formula & symmetry & system & theory & electronic DOS in a window of about ±0.4 eV centered on the Fermi energy [states/eV per atom] \\
\hline
B19 TiPt & Pmma, no. 51 & - & DFT (PBEsol) & 1.009 \\
Pt$_3$TeSe$_5$ & P3m1, no. 156 & neutral Vac$_\text{Pt}$ (site 2 of 3), 36-atom supercell & vdW-DF2 & 0.335 \\
Pt5InPb & P4/mmm & - & DFT (r2SCAN) & 0.453 \\
In-Sn compound In$_5$Sn & R32, no. 155 & +2% biaxial strain in the (0001) plane & optB88-vdW & 0.470 \\
MoAlB MAB phase & - & W$_\text{Mo}$, x_W = 25% & DFT (LDA) & 0.222 \\
Zr$_2$Nb$_3$CN$_4$ & Cm, no. 8 & - & vdW-DF2 & 0.361 \\
hafnium tungsten nitride (HfWN) & P31m, no. 157 & P$_\text{N}$ (site 2 of 2), 1 out of 9 & DFT (LDA) & 0.360 \\
tantalum tungsten nitride (TaWN$_2$) & Pmc2$_1$, no. 26 & - & DFT (PBE) & 0.394 \\
Ti$_2$Ru$_2$IrRhAl$_2$ & I4mm, no. 107 & Ni$_\text{Ir}$, 1 out of 4 & DFT (LDA) & 0.366 \\
Ga$_2$InAsSb$_2$ & P3m1, no. 156 & - & DFT (PBEsol) & 0.094 \\
lutetium telluride (LuTe$_2$) & P4/nmm, no. 129 & neutral Lu$_\text{i}$, 24-atom supercell & DFT (PBEsol) & 0.353 \\
La-Bi compound La$_2$Bi & I4/mmm, no. 139 & Hf$_\text{La}$ (5-fold site), 1 out of 20 & RPBE & 1.163 \\